Formula  Space group  Method  DOS at the Fermi level [per eV per atom]
TaNb4Se2S2  C2/m  r²SCAN  0.45
Sc4MgPdGa2  R-3m  r²SCAN  0.42
Ca3Au2Si3  Cmcm  r²SCAN  0.34
Sr5Pd2Ag2  Cmce  r²SCAN  0.54
Zn11InGa  C2/m  r²SCAN  0.27
Sr2AgIn12  P4/nbm  r²SCAN  0.36
Ca2IrZnN  P4/mmm  r²SCAN  0.25
ordered LaSn0.5Si0.5  P21/m  r²SCAN  0.57
Au2AsP2  C2/m  r²SCAN  0.010
NiPd2Zn  I4/mmm  r²SCAN  0.94
Rb6Mn2CrCl12  I4/mmm  r2SCAN+U+rVV10  0.036
La2Ta3Ge4  P21/c  r²SCAN  0.55
HfMnAs2  P-6m2  r²SCAN  0.48
TiNbB3  Cmcm  r²SCAN  0.15
Ag2PbCuBr6  P1  r2SCAN+U+rVV10  0.32
TiTaWIr  F-43m  r²SCAN  0.21
Ti3Pt5  Ibam  r²SCAN  0.57
Ir2Ga5  C2/c  r²SCAN  0.15
ScNb3Ru4  Pmmm  r²SCAN  0.84
VPt6In  P4/mmm  r²SCAN  0.64
Zr12In3Bi  Pmmm  r²SCAN  0.95
CaAu4Sb  F-43m  r²SCAN  0.40
ZrMn3P2  C2/m  r²SCAN  0.42
Zr7In  Fm-3m  r²SCAN  1.22